Crystal & Symmetry & System & Method & Remark & Result \\
\hline
η-Ti3N2 & R-3m & at 10 GPa & mBEEF & - & mean density of states in a window of roughly ±0.2 eV centred on E$_{F}$ 0.345 states/eV per atom \\
Li$_{3}$Nb$_{2}$VCo$_{3}$Al$_{3}$ & #44 & - & PBEsol & - & formation enthalpy -0.32 eV per atom \\
MgZn3Se4 & P-43m & - & r2SCAN & doubtful: two programs disagree under PBEsol & min. optical phonon freq. at Γ (imag. as negative) 70.93 cm^-1 \\
PtCu & #221 & - & PBEsol & - & mean density of states in a window of roughly ±0.2 eV centred on E$_{F}$ 1.275 states/eV per atom; average Fermi velocity 2.962 10⁵ m/s \\